DFT results

| Compound | Case | Theory | Remark | Result |
|---|---|---|---|---|
| O-deficient site (V_O) with 2 H added, close to the a-Al₂O₃/a-SiO₂ interface | 1.7 Å deep in a-SiO₂, measured from interface 1 | DFT (r2SCAN) | one site in one model; this method missed its lab check | Si–H separation at charge state +2 1.477 Å; harmonic Si–H stretching wavenumber in charge state +2 2248 cm⁻¹; Si-H stretching-mode wavenumber including anharmonicity, charge state +2 2187 cm⁻¹; harmonic Si-D stretch wavenumber at charge state +2 1618 cm⁻¹; anharmonic Si-deuterium stretching vibrational frequency in the +2 charge state 1586 cm⁻¹ |
| a Si vacancy with added H near the interface of pseudomorphic Si0.75Ge0.25 on Si(001) | 3.4 Å into the Si0.75Ge0.25 from interface 1 | DFT (r2SCAN) | one site in one model; this method missed its lab check | Si–H separation at charge state -1 1.488 Å; harmonic Si–H stretching wavenumber in charge state -1 2138 cm⁻¹; Si-H stretching-mode wavenumber including anharmonicity, charge state -1 2045 cm⁻¹; harmonic Si-D stretch wavenumber at charge state -1 1538 cm⁻¹; anharmonic Si-deuterium stretching vibrational frequency in the -1 charge state 1490 cm⁻¹ |